First-principles data

CoCp(CO)2 adsorbed on bare Ti(0001), coverage 0.84 per nm², intact | rev-vdW-DF2 (remark: the program warned about an electronic state; partly dissociated, with a bond stretched by over 18%) | min. d(Co–Ti), adsorbate Co to surface Ti: 2.44 angstrom